TlBiCl4 (P2/c) | r²SCAN | ε∞: 3.91